## adsorbate-free Mo(110), surface Mo atom (bonded to 10 Mo, and to C and Al of the adsorbate; 0.1 Å above the adsorbate-free surface's top heavy atom) beside reacted AlMe2Cl (split into C2H6Al (on Mo) and Cl (on Mo)), θ = 0.89 nm⁻²
PBEsol ΔSCF on r2SCAN+rVV10 geometries results
remark: its lab check passed, but had no case like this; other products may be lower
Fermi-referenced Mo 3d5/2 XPS binding energy calibrated to a single measured peak: 227.77 eV
XPS chemical shift of Mo 3d5/2 from the substrate component: -0.13 eV